Calculated properties

Within r2SCAN+rVV10, Cs2TlBiCl6 in Fm-3m is found to have a ρ$_{calc}$ of 4.09 g/cm³, an energy above the convex hull of competing phases of 34 meV atom⁻¹ and a cohesive energy per atom of 3.14 eV per atom.
AgHg(SeO$_{4}$)$_{2}$ in #2 was studied in r2SCAN, where its ρ$_{calc}$ equals 5.83 g/cm³ and its cohesive energy per atom equals 3.12 eV per atom.
Within r2SCAN+U, NiTi(BO$_{3}$)$_{2}$ in #148 is found to have a ρ$_{calc}$ of 4.15 g/cm³ and an energy above the convex hull of competing phases of -8 meV atom⁻¹.
Mg2MnGe2 in Cmcm was studied in r2SCAN, where its ρ$_{calc}$ equals 4.48 g/cm³, its energy above the convex hull of competing phases equals 67 meV atom⁻¹, its cohesive energy per atom equals 3.10 eV per atom and its electronic DOS g(E$_{F}$) equals 0.25 per eV per atom.
Cd3Co3Fe2O12 in Ia-3d was studied in r2SCAN+U, where its ρ$_{calc}$ equals 5.90 g/cm³.
Within r2SCAN, Cu$_{2}$SiTe$_{3}$ in #20 is found to have a ρ$_{calc}$ of 5.73 g/cm³, an energy above the convex hull of competing phases of 27 meV atom⁻¹ and a cohesive energy per atom of 3.31 eV per atom. As measured, Cu2SiTe3 (cubic or tetragonal) has a density of 5.47 g/cm³ (300 K).
Within PBE, Mn2TeO6 in P42/mnm is found to have a ρ$_{calc}$ of 5.65 g/cm³, an energy above the convex hull of competing phases of 84 meV atom⁻¹ and a cohesive energy per atom of 4.59 eV per atom. In the lab, it shows a density of 5.72 g/cm³ (trirutile, powder, X-ray density).
Within r2SCAN+rVV10, Ca$_{5}$Mn$_{3}$O$_{8}$ in #22 is found to have a ρ$_{calc}$ of 4.10 g/cm³, an energy above the convex hull of competing phases of 32 meV atom⁻¹ and a cohesive energy per atom of 5.51 eV per atom.
C4H4O4Br2 in C2/c was studied in r2SCAN+D4, where its ρ$_{calc}$ equals 2.64 g/cm³ and its energy above the convex hull of competing phases equals 136 meV atom⁻¹.
Within r2SCAN, Cr$_{6}$ZnSi in #200 is found to have a ρ$_{calc}$ of 6.53 g/cm³, an energy above the convex hull of competing phases of 150 meV atom⁻¹, a cohesive energy per atom of 3.33 eV per atom and an electronic DOS g(E$_{F}$) of 0.63 per eV per atom.
LiGaH$_{4}$ in #31 was studied in r2SCAN, where its ρ$_{calc}$ equals 2.11 g/cm³, its energy above the convex hull of competing phases equals 14 meV atom⁻¹ and its cohesive energy per atom equals 2.44 eV per atom.
Rb4O15 in P1 was studied in r2SCAN, where its ρ$_{calc}$ equals 2.92 g/cm³, its energy above the convex hull of competing phases equals 126 meV atom⁻¹ and its cohesive energy per atom equals 2.88 eV per atom.